Computed values

[HSE12s] Ca2VO4, (010) film, about 14 Å thick (on the ordered crystal's own axes), with Sr for the outermost Ca: largest spin moment on one atom = 0.869 μB
[PBEsol] orthorhombic lithium iron oxide (LiFeO₃) [Pnna], (100) slab, film thickness 4.8 Å (remark: not the ground state; doubtful: the result may have an error that comes from the set-up or the analysis): largest spin moment on one atom = 1.556 μB
[r2SCAN] monoclinic AgNCO [P2₁/m], Re-on-Ag substitution (Re_Ag), 1/8 substitution (remark: doubtful: the result may have an error that comes from the set-up or the analysis): largest spin moment on one atom = 2.014 μB
[PBEsol+SOC] cubic MnTiF₆ (manganese(II) hexafluorotitanate) [Fm-3m], (001) slab, film thickness 7.9 Å: largest spin moment on one atom = 4.540 μB, largest orbital moment on one atom, in size = 0.000 μB
[PBEsol] 3R-CuLaO₂, vanadium-on-Cu substitution, 1/8 substitution (remark: doubtful: differences from other cells or methods may come from unequal k-meshes, smearings or other settings): largest spin moment on one atom = 1.369 μB
[r2SCAN] monoclinic Cu₂MgP₂O₈ [C2], neutral Cu vacancy (V_Cu) (site 1 of 2), 52-atom simulation cell: largest spin moment on one atom = 0.841 μB
[HSEsol] tetragonal magnesium copper nickel oxide (Mg₅CuNi₂O₈) [P4/mmm] (remark: doubtful): largest spin moment on one atom = 1.718 μB
[WC] AgCuF3 [Pnma]: largest spin moment on one atom = 0.075 μB